First-principles data

a (010)-oriented Ca₂AlBiO₆ surface (P2₁/c, no. 14) (t_film = 8.4 Å) was studied in HSE06 hybrid DFT, where its IP equals 6.76 eV.

The C_N defect (next to 1 Ga and 3 In) in InGaNAs (Cm, no. 8) (substitution level 1/8) was studied in r2SCAN meta-GGA, where its substitution energy equals 1.81 eV.

Within HSE06 hybrid DFT, a neutral Ra vacancy in RaPdO3 (P63mc) (30-atom cell) is found to have a calculated width of the largest electronic gap close to EF of 3.016 eV and a calculated occupied-unoccupied gap of 0.000 eV.

Sc₆IrRh₃Cu₂ (Cm, no. 8) was studied in SevenNet-0 (machine-learned potential), where its formation energy equals -0.81 eV atom⁻¹.

Within DFT-LDA, RbNa2Au3Bi2 (R-3m) is found to have a V/N of 25.7 Å³ per atom.

Within BEEF-vdW, the (001) surface of LaRh4In6 (I-42m) (14.9 Å film) is found to have a calculated band gap of 0.00 eV.

As measured, bulk GaAs0.5Sb0.5 (alloy, F-43m) has a band gap of 0.81 eV. The (100) surface of Ga2AsSb (P21) (11.4 Å film) was studied in BEEF-vdW, where its calculated band gap equals 0.00 eV.

Within DFT-LDA, Mg₆In₂N (Fm-3m, no. 225) is found to have a DOS within ~0.4 eV of EF of 0.385 states/eV per atom.

Within DFT (PBEsol), KInO2 (P63/mmc) (remark: doubtful) is found to have a directionally averaged hole effective mass (harmonic mean) of 1.690 m_e.

The Tl_Sn defect in Na₂SnBr₄ (Cmmm, no. 65) (substitution level 1/4) was studied in SevenNet-l3i5 (machine-learned potential), where its substitution energy equals 0.27 eV.

Within r2SCAN+SOC, the Pb_Ag defect in Ba₅Ag₂Sn (Fmmm, no. 69) (substitution level 1/8) is found to have a DOS within ~0.4 eV of EF of 0.880 states/eV per atom.

The Te_Se defect (site 1 of 3) in Cd₂Hg₂SSe₃ (Pm, no. 6) (substitution level 1/12) was studied in HSE06 hybrid DFT, where its calculated width of the largest electronic gap close to EF equals 0.629 eV and its calculated occupied-unoccupied gap equals 0.629 eV.

The Ti_Ag⁰ defect (4-fold site) in Ti₃Ag₃S₈ (R-3m, no. 166) (28-atom cell, μi = μi(pure element)) was studied in BLYP (remark: doubtful: it includes the strain energy of another functional's geometry), where its energy of formation equals -2.81 eV.

Within RPA@r2SCAN, SnGe₅Si₂ (I-4, no. 82) is found to have a formation energy of 0.03 eV atom⁻¹.

Within r2SCAN-L, the Ga_Ti⁰ defect in TiMo₂GaC₂ (P6₃/mmc, no. 194) (48-atom cell, μi = μi(pure element)) (remark: doubtful: it includes the strain energy of another functional's geometry) is found to have an energy of formation of 5.25 eV.

Within HSE06 hybrid DFT, IrPdGe₂ (Pmn2₁, no. 31) (remark: doubtful: it includes the strain energy of another functional's geometry) is found to have a formation energy of -0.55 eV atom⁻¹.

a (100)-oriented Ga₅As₄Sb surface (I-4m2, no. 119) (t_film = 8.1 Å) was studied in HSE06 hybrid DFT, where its E_surf equals 0.60 J/m².

Within DFT-LDA, a film, in (10-10) orientation, of HfNbCSn (thickness of about 8 Å, with substitution of the outermost Sn by Pb) is found to have a DOS within ~0.2 eV of EF of 0.741 states/eV per atom.

MgPb₃S₄ (R-3m, no. 166) was studied in HSE06 hybrid DFT, where its calculated width of the largest electronic gap close to EF equals 0.807 eV and its calculated occupied-unoccupied gap equals 0.807 eV.

Within r2SCAN meta-GGA, a (001)-oriented AuInTe₂ surface (I-42m, no. 121) (t_film = 6.9 Å) is found to have a conduction band minimum below the vacuum level of 4.06 eV.

The (010) surface of Y6BS5 (C2/m) (11.6 Å film) was studied in HISS, where its DOS within ~0.2 eV of EF equals 0.399 states/eV per atom.

Within r2SCAN meta-GGA, a (100)-oriented BaPdP surface (I4₁md, no. 109) (t_film = 4.4 Å) is found to have an avg. NN distance rNN of 2.586 angstrom, a film thickness measured between the outermost atomic centers of 3.540 angstrom and a minimum nearest-neighbour distance of 2.303 angstrom.

Ti₆Al₂O (P-3m1, no. 164) was studied in SCAN+rVV10 (remark: doubtful: it includes the strain energy of another functional's geometry), where its formation energy equals -0.94 eV atom⁻¹.

CoAl₁₂ (Im-3, no. 204) was studied in r2SCAN meta-GGA, where its DOS within ~0.4 eV of EF equals 0.374 states/eV per atom.